First-principles data

Compound & Case & Method & Remark & Result \\
\hline
β-Si3N4 (0001) with surface densities of 6.0 nm⁻² for OH and 6.0 nm⁻² for NH & Cl atom (bonded to Ta; accepting 2 H bonds from O; one of 5 alike) of intact adsorbed TaCl5, adsorbate coverage of 0.67 per nm² & r2SCAN ΔSCF on r2SCAN+rVV10 geometries & not checked against measurements; the surface is metastable, as it has a lower form; a bond of the surface opens & core-level Cl 2p3/2 binding-energy shift relative to Cl bonded to Ta in gaseous TaCl5, a mean over 5 such atoms -1.80 eV; initial-state contribution to the Cl 2p3/2 XPS shift relative to Cl bonded to Ta in the isolated TaCl5 molecule, averaged over 5 such atoms -0.95 eV; final-state relaxation contribution to the Cl 2p3/2 core-level binding-energy shift vs. gaseous TaCl5 (Cl bonded to Ta, mean over 5 such atoms) -0.85 eV \\
H–Si(100)(2×1) with one Si–H bond per dimer atom & Cl atom (in Cl2OV; bonded to V; one of 2 alike) of the adsorbed product of the step Si-H* + VOCl3 → Si-VOCl2* + HCl, adsorbate coverage of 0.85 per nm² & r2SCAN ΔSCF on r2SCAN+rVV10 geometries & not checked against measurements; the product may have lower forms; less sure, as electrons probably drifted into a level that the hole pulls down & Cl 2p3/2 binding energy shift relative to Cl bonded to V in gas-phase VOCl3 -2.57 eV; final-state component ΔE_final of the Cl 2p3/2 shift from Cl bonded to V in VOCl3 gas -1.93 eV \\
clean Pd(111) & Cl atom (bonded to Hf) of intact adsorbed HfCl4, adsorbate coverage of 0.95 per nm² & PBEsol ΔSCF on r2SCAN+rVV10 geometries & not checked against measurements; a charge-transfer final state, so the main line may lie higher & Cl 2p3/2 BE shift (after adding the work function of the surface without adsorbates, reference: Cl attached to Hf in HfCl4 vapor) -2.92 eV \\
monoclinic ZrO2(-111) hydroxylated to 4.5 bridged OH groups/nm² & Cl atom (in Cl4Ta; bonded to Ta; accepting an H bond from O) of the adsorbed product of the step O-H* + TaCl5 → O-TaCl4* + HCl, adsorbate coverage of 0.75 per nm² & r2SCAN ΔSCF on r2SCAN+rVV10 geometries & not checked against measurements; the product may have lower forms & core-level Cl 2p3/2 binding-energy shift relative to Cl bonded to Ta in gaseous TaCl5, a mean over 5 such atoms -2.41 eV; initial-state contribution to the Cl 2p3/2 XPS shift relative to Cl bonded to Ta in the isolated TaCl5 molecule, averaged over 5 such atoms -1.38 eV; final-state relaxation contribution to the Cl 2p3/2 core-level binding-energy shift vs. gaseous TaCl5 (Cl bonded to Ta, mean over 5 such atoms) -1.03 eV \\
hydroxylated monoclinic HfO2(-111), with 2.3 terminal OH and 2.3 bridging OH per nm² & Cl atom (in Cl3Ge; bonded to Ge) of reacted GeCl4 (split into Cl3Ge (on Hf and O) and Cl (on Hf)), coverage 0.76 per nm² & PBEsol ΔSCF on r2SCAN+rVV10 geometries & not checked against measurements; other products may be lower & Cl 2p3/2 binding energy shift relative to Cl bonded to Ge in gas-phase GeCl4 -2.84 eV \\
a-InGaZnO4 functionalized with OH at 6.9 groups/nm² & Cl atom (bonded to Ta; Cl-Ta 2.29 Å; one of 2 alike) of intact adsorbed TaCl5, adsorbate coverage of 0.86 per nm² & PBEsol ΔSCF on r2SCAN+rVV10 geometries & not checked against measurements; one small patch, and a learned potential made the glass; the surface is metastable, as it has a lower form; at best metastable, as a reacted form is lower; a bond of the surface opens & core-level Cl 2p3/2 binding-energy shift relative to Cl bonded to Ta in gaseous TaCl5, a mean over 5 such atoms -2.03 eV \\